First-principles data

| Crystal | Symmetry | Case | Method | Result |
|---|---|---|---|---|
| ordered Mg0.75Cd0.25Te | P-43m, cubic | Pt interstitial, an ordered alloy | DD-RSH-CAM | distance from the Pt atom to its nearest neighbour, Te (charge +2) 2.47 Å; distance from the Pt atom to its nearest neighbour, Te (charge +1) 2.52 Å; distance from the Pt atom to its nearest neighbour, Te (charge 0) 2.70 Å; distance from the Pt atom to its nearest neighbour, Mg (charge -1) 2.60 Å |
| hexagonal MoTe2 | - | Pt interstitial | HSE06 | distance from the Pt atom to its nearest neighbour, Te (charge 0) 2.50 Å |